Calculated properties

Calculations on the (010) surface of VMo3 (Immm) (4.4 Å film) with LDA yield an E_vac − E_F of 4.98 eV. With HSEsol, we obtain for the (0001) Rh2In3 surface (P-3m1, #164) (21.9 Å film) an E_vac − E_F of 4.31 eV. Calculations on the (001) ReAl12 surface (Im-3, #204) (7.5 Å film) with HSE12s (remark: doubtful) yield an E_vac − E_F of 3.95 eV. Calculations on a (100)-oriented film of cobalt distannide (about 13 Å thick, with Sc for the outermost Sn) with LDA yield an E_vac − E_F of 2.58 eV. Calculations on the (10-10) TiPo surface (P63/mmc, #194) (6.4 Å film) with r2SCAN+SOC yield an E_vac − E_F of 3.84 eV. Calculations on the (001) surface of Sn2HgS3 (I4/mmm) (17.7 Å film) with HSE06 (remark: doubtful) yield an E_vac − E_F of 4.25 eV. With N12, we obtain for the (10-10) surface of YAu4Zn3 (R-3m) (3.8 Å film) an E_vac − E_F of 4.00 eV. With r2SCAN, we obtain for the (110) PdAuIn2 surface (P4/mmm, #123) (9.4 Å film) (remark: doubtful: the k-mesh, or the interpolation on it, may be too coarse) an E_vac − E_F of 4.43 eV. With r2SCAN, we obtain for the (010) ScPdAu4 surface (C2/m, #12) (4.3 Å film) an E_vac − E_F of 5.02 eV. Calculations on a nanosheet of Ti2MnTe6 (C2/m, #12) (1 layer) with TM yield an E_vac − E_F of 4.78 eV. With r2SCAN, we obtain for the (110) YAgCu surface (I4mm, #107) (10.0 Å film) an E_vac − E_F of 3.49 eV. With HISS, we obtain for the (100) dihafnium silicide surface (I4/mcm, #140) (6.5 Å film) an E_vac − E_F of 2.74 eV. Calculations on the (10-10) platinum monoboride surface (P-3m1, #164) (8.0 Å film) with PBEsol yield an E_vac − E_F of 5.38 eV. Calculations on the (001) ruthenium oxide surface (C2/m, #12) (10.8 Å film) with LDA yield an E_vac − E_F of 5.81 eV. When RuO2 (tetragonal, P42/mnm) is measured, the work function is 5.2 eV. With PBEsol, we obtain for the (110) CaLa2Cu3 surface (P4/mmm, #123) (10.0 Å film) an E_vac − E_F of 2.78 eV. Calculations on the (010) surface of Hf2RuPdBi2 (I-42d) (9.0 Å film) with PBEsol yield an E_vac − E_F of 4.02 eV. With optB86b-vdW, we obtain for the (100) scandium digermanide surface (Cmcm, #63) (5.8 Å film) an E_vac − E_F of 4.15 eV. Calculations on the (110) Mg5Pd4Sn surface (P4/mmm, #123) (8.8 Å film) with r2SCAN yield an E_vac − E_F of 4.01 eV. Calculations on the (001) CaPdAs2 surface (Cmcm, #63) (4.6 Å film) with HSE06 yield an E_vac − E_F of 4.31 eV. Calculations on the (110) V3Rh2Pt surface (P4/mmm, #123) (7.6 Å film) with PBEsol yield an E_vac − E_F of 4.79 eV. With HSE06, we obtain for the (001) UWC2 surface (Pnma, #62) (5.5 Å film) an E_vac − E_F of 5.02 eV. With HSE06, we obtain for the (111) Y3Al surface (Pm-3m, #221) (10.9 Å film) an E_vac − E_F of 3.51 eV. Calculations on a (100) film of Au2Ag12In5 (about 13 Å thick (on the ordered crystal's own axes), with Al for the outermost In) with r2SCAN yield an E_vac − E_F of 4.34 eV. Calculations on the (10-11) surface of Cu2SnP2 (P-3m1) (11.8 Å film) with r2SCAN yield an E_vac − E_F of 4.53 eV. Calculations on a (101)-oriented film of La3Ta2N6 (about 12 Å thick, with V for the outermost Ta) with PBEsol yield an E_vac − E_F of 2.97 eV. With HSE06, we obtain for a (10-10)-oriented film of Zr2CoGa3 (about 9 Å thick (on the ordered crystal's own axes), with Sn for the outermost Ga) an E_vac − E_F of 3.84 eV. Calculations on the (100) Ti4TaN4 surface (I4/m, #87) (13.3 Å film) with GAM yield an E_vac − E_F of 2.96 eV. Calculations on the (001) V3Cr2 surface (I4/mmm, #139) (14.5 Å film) with BEEF-vdW yield an E_vac − E_F of 4.10 eV. Calculations on the (101) ZrV2Ga4 surface (I4/mmm, #139) (4.0 Å film) with r2SCAN+D3(BJ)-ATM yield an E_vac − E_F of 4.66 eV. Calculations on the (0001) metallic rhodium surface (R-3m, #166) (19.6 Å film) with rVV10 yield an E_vac − E_F of 5.37 eV. In the lab, Rh (Fm-3m) shows a work function of 4.58 eV (carefully out-gassed surface, thermionic emission). Calculations on a sheet of InAlTe3 (R3m) (2 layers) with optB86b-vdW (remark: doubtful) yield an E_vac − E_F of 5.33 eV. With HSEsol, we obtain for the (11-20) Y5N surface (R-3m, #166) (3.5 Å film) an E_vac − E_F of 2.87 eV.